* In1 Mg1 Sc1 Se4 (space group Imma): r2SCAN+rVV10 shallow-acceptor binding energy (hydrogenic effective-mass model) 83.2 meV, effective Bohr radius of a hydrogenic acceptor 6.0 angstrom, hydrogenic donor ionization energy ED 19.7 meV, donor Bohr radius 26.0 angstrom, effective static dielectric constant seen by a point charge 13.9
* N38 Zr37 (space group R-3): DFT (r2SCAN) density ρ 7.10 g/cm^3, ΔE vs. competing phases 10 meV/atom, E_coh per atom 7.16 eV/atom, density of states at the Fermi energy 0.29 per eV per atom